First-principles data

* double perovskite barium gadolinium niobate [No. 87]: RPBE computed min. direct gap 3.03 eV